Simulation summary

hybrid DFT (HSE06) gives Ti3O5F2 [I-4m2, No. 119] a computed direct gap E_g^dir of 3.80 eV.